Simulation summary

orthorhombic Fr₃MnO₄ (space group Imm2), point defect Cl_O (6-fold site), on 1 of 16 sublattice sites by DFT (PBEsol) -> net spin moment of the cell 9 μB, largest spin moment on one atom 2.117 μB
TaSn4S5Se5 (space group Cm), sheet, 2 layers by r2SCAN+rVV10 (remark: doubtful) -> work function 5.51 eV
rhombohedral Ni₂CuSn₄ (space group R3̄m), (101̄1) facet, slab thickness = 7.1 Å by DFT (r2SCAN) -> density of states within about 0.2 eV of the Fermi level 0.433 states/eV per atom
cubic Hf₃VC₄ (space group Pm3̄m), point defect W_Hf, on 1 of 12 sublattice sites by HSE03 -> density of states within about 0.4 eV of the Fermi level 0.260 states/eV per atom
tetragonal Ba₃Mg₄Zn₄ (space group I4̄2m), point defect Vac_Zn (q = 0), 33-atom cell, μ_i = μ_i(pure element) by hybrid DFT (HSE06) (remark: doubtful: it includes the strain energy of another functional's geometry) -> defect formation energy 0.33 eV
triclinic Au₃Te₆BrCl₂ (space group P1) by MACE-MPA-0 (machine-learned potential) (remark: doubtful: it includes the strain energy of another functional's geometry) -> energy of mixing from AuTe2Cl and AuTe2Br in the Cm structure 0.491 meV/atom
monoclinic Zr₂VN₂ (space group C2/m), (100) facet, slab thickness = 9.0 Å by hybrid DFT (HSE06) (remark: doubtful) -> calculated band gap 0.00 eV
trigonal Ti₃InS₆ (space group P3̄m1) by MS-PBEl -> density of states within about 0.4 eV of the Fermi level 0.356 states/eV per atom
tetragonal In₂Ga₂BAs₅ (space group I4̄m2), (100) facet, slab thickness = 4.0 Å by TASK -> electron affinity 3.72 eV
orthorhombic Co₂VSiGe (space group Cmcm) by MS-PBEl (remark: doubtful: it includes the strain energy of another functional's geometry) -> energy of formation -0.18 eV/atom
Ti2RuNiBi2 (space group I-42d) by hybrid DFT (HSE06) -> calculated band gap 0.67 eV
monoclinic Na₄MgSi₂Se₆ (space group C2) by hybrid DFT (HSE06) -> calculated widest gap near the Fermi level 3.774 eV, calculated gap between filled and empty levels 3.774 eV; vs measured: band gap 2.85 eV (monoclinic)
monoclinic WAlO₄ (space group C2/m), point defect Zn_Al, with 16.7% zinc by DFT (r2SCAN) -> net spin moment of the cell 1 μB, largest spin moment on one atom 0.254 μB
wurtzite magnesium selenide (space group P6₃mc) by HSE06@PBE -> calculated widest gap near the Fermi level 3.641 eV, calculated gap between filled and empty levels 3.641 eV; vs measured: MgSe (zinc blende, F-43m): band gap 4.05 eV (300 K)
Hf2PdAu3 (space group P4mm) by hybrid DFT (HSE06) -> calculated band gap 0.00 eV
orthorhombic Hf₂ZrN (space group Cmmm) by DFT (PBEsol) -> density of states within about 0.4 eV of the Fermi level 0.527 states/eV per atom
Pd₂Au₈Ag, (110)-oriented slab, roughly 8 angstroms thick, using the ordered phase's crystallographic axes, outermost gold atoms replaced by mercury by vdW-DF-cx -> calculated band gap 0.00 eV
BaYAgS2Se (space group Cmcm), Br substituting for Se, 1 in 6 by r2SCAN+D3(BJ) -> substitution energy 1.01 eV
monoclinic Ni₅Al₂Ge (space group C2/m), point defect Zn_Al, on 1 of 8 sublattice sites by HLE17 (remark: doubtful: the average over energy may be far from the value at the Fermi level itself, and can even change the other way) -> density of states within about 0.4 eV of the Fermi level 0.492 states/eV per atom
tetragonal IrAuSn₄ (space group P4/mmm), (101) facet, slab thickness = 15.0 Å by PET-OMat-S (machine-learned potential) -> surface energy 0.43 J/m2
β-dimagnesium silicide, (111) facet, slab thickness = 11.0 Å by DFT (r2SCAN) -> electron affinity 2.59 eV
orthorhombic calcium metagermanate perovskite, (001) facet, slab thickness = 7.9 Å by hybrid DFT (HSE06) -> ionization energy 7.18 eV
orthorhombic FrLi₂P (space group Pmmn) by DFT (PBEsol) -> mean electron mass 0.18 m_e
AgCuSb (space group P4/nmm), (001) surface, 12.6 Å film by vdW-DF3-opt2 -> work function 4.75 eV
hexagonal YTlSSe (space group P6₃mc), (112̄0) facet, slab thickness = 4.0 Å by DFT (r2SCAN) -> ionization energy 5.63 eV
tetragonal B₃N₂As (space group I4̄m2), point defect Nᵢ (q = 0), 30-atom cell, μ_i = μ_i(pure element) by DFT (PBEsol) -> defect formation energy 0.95 eV
monoclinic AgSnAsTe₃ (space group P2₁/m) by DFT (PBEsol) -> shear modulus (Hill average) 18.31 GPa, Young's modulus (Hill average) 47.40 GPa, Poisson's ratio (Hill average) 0.294
B2 PdIn by optB86b-vdW -> density of states within about 0.4 eV of the Fermi level 0.349 states/eV per atom
rhombohedral Hf₂PtNiSi₂ (space group R3m), (112̄0) facet, slab thickness = 10.4 Å by TASK -> calculated smallest direct gap 0.272 eV
tetragonal Nb₄O₅ (space group P4₂/nmc), point defect Fe_Nb, on 1 of 16 sublattice sites by HSEsol -> spin polarisation near the Fermi level -9.43 %, net spin moment of the cell 1 μB, largest spin moment on one atom 3.415 μB
CoCu2Al4 (space group R-3m), (11-20) surface, 5.5 Å film by r2SCAN+rVV10 -> work function 4.30 eV
tetragonal Cs₅AuBr₄ (space group I4/mmm) by DFT (PBEsol) -> bulk modulus 12 GPa